First-principles data

LaAgCoGe2 in I-4m2, no. 119, using the LaCuCoGe2 cell parameters / DFT-PBEsol / net moment 0.23 μB/atom
CoFe2O4 in Fd-3m, no. 227, -1% (001) biaxial strain / DFT-PBE / net moment 0.71 μB/atom; vs experimental value: unstrained CoFe2O4 (inverse spinel, Fd-3m): saturation moment per atom 0.529 μB (extrapolated to 0 K)